Q: What does r²SCAN give for Ca2YPt9 (space group R-3m)?
A: The ⟨V_Bader⟩(Ca) is 12.5 Å3, the ⟨V_Bader⟩(Y) is 15.3 Å3 and the ⟨V_Bader⟩(Pt) is 19.9 Å3.

Q: What does r²SCAN give for Y4HfP5 (space group I4/mmm)?
A: The ⟨V_Bader⟩(Y) is 14.7 Å3, the ⟨V_Bader⟩(Hf) is 14.6 Å3 and the ⟨V_Bader⟩(P) is 28.8 Å3.

Q: What does r²SCAN give for In5Ga6Sn (space group C2/m)?
A: The ⟨V_Bader⟩(In) is 23.3 Å3, the ⟨V_Bader⟩(Ga) is 21.0 Å3 and the ⟨V_Bader⟩(Sn) is 25.4 Å3.

Q: What does r²SCAN give for BaTaS3 (space group P6_3/mmc)?
A: The ⟨V_Bader⟩(Ba) is 26.7 Å3, the ⟨V_Bader⟩(Ta) is 12.1 Å3 and the ⟨V_Bader⟩(S) is 26.5 Å3.

Task: estimate the r²SCAN result for gadolinium tungstate (Gd2W3O12) (space group Pbcn).
Answer: ⟨V_Bader⟩(Gd) 15.2 Å3, ⟨V_Bader⟩(W) 12.2 Å3 and ⟨V_Bader⟩(O) 19.9 Å3

Task: estimate the r²SCAN result for Sr2CaZn (space group I4/mmm).
Answer: ⟨V_Bader⟩(Sr) 35.7 Å3, ⟨V_Bader⟩(Ca) 35.1 Å3 and ⟨V_Bader⟩(Zn) 48.1 Å3

Task: estimate the r²SCAN result for Pd2Zn (space group P2/m).
Answer: ⟨V_Bader⟩(Pd) 15.9 Å3 and ⟨V_Bader⟩(Zn) 11.1 Å3

Q: What does r²SCAN give for HfTa2Si (space group Cmcm)?
A: The ⟨V_Bader⟩(Hf) is 15.1 Å3, the ⟨V_Bader⟩(Ta) is 18.8 Å3 and the ⟨V_Bader⟩(Si) is 18.8 Å3.

Task: estimate the r2SCAN+rVV10 result for K2NaYI6 (space group R3).
Answer: ⟨V_Bader⟩(K) 23.5 Å3, ⟨V_Bader⟩(Na) 10.1 Å3, ⟨V_Bader⟩(Y) 15.9 Å3 and ⟨V_Bader⟩(I) 56.3 Å3

Q: What does r²SCAN give for MgAu2Ga2 (space group P63/mmc)?
A: The ⟨V_Bader⟩(Mg) is 6.5 Å3, the ⟨V_Bader⟩(Au) is 28.8 Å3 and the ⟨V_Bader⟩(Ga) is 17.0 Å3.

Task: estimate the r2SCAN+rVV10 result for Tl2GeTe5 (space group P4/mbm).
Answer: ⟨V_Bader⟩(Tl) 29.5 Å3, ⟨V_Bader⟩(Ge) 19.3 Å3 and ⟨V_Bader⟩(Te) 36.0 Å3

Task: estimate the r²SCAN result for CrAu6Ga (space group Fmmm).
Answer: ⟨V_Bader⟩(Cr) 10.9 Å3, ⟨V_Bader⟩(Au) 18.8 Å3 and ⟨V_Bader⟩(Ga) 12.7 Å3

Task: estimate the r2SCAN+rVV10 result for MgCd4S5 (space group R3m).
Answer: ⟨V_Bader⟩(Mg) 6.5 Å3, ⟨V_Bader⟩(Cd) 20.4 Å3 and ⟨V_Bader⟩(S) 31.4 Å3

Q: What does r2SCAN+rVV10 give for CsLiMnTe2 (space group I-4m2)?
A: The ⟨V_Bader⟩(Cs) is 38.9 Å3, the ⟨V_Bader⟩(Li) is 3.8 Å3, the ⟨V_Bader⟩(Mn) is 17.0 Å3 and the ⟨V_Bader⟩(Te) is 49.6 Å3.

Q: What does r2SCAN+U give for Ra2Cr2Ti4O13 (space group C2/m)?
A: The ⟨V_Bader⟩(Ra) is 26.4 Å3, the ⟨V_Bader⟩(Cr) is 7.6 Å3, the ⟨V_Bader⟩(Ti) is 7.0 Å3 and the ⟨V_Bader⟩(O) is 13.4 Å3.

Task: estimate the r2SCAN+U result for TlCeSn2Br8 (space group P2/m).
Answer: ⟨V_Bader⟩(Tl) 32.5 Å3, ⟨V_Bader⟩(Ce) 21.4 Å3, ⟨V_Bader⟩(Sn) 24.8 Å3 and ⟨V_Bader⟩(Br) 41.9 Å3